First-principles data

- CsBiS2 [P63/mmc]: r2SCAN+rVV10 magnetic moment per atom 0.00 μB/atom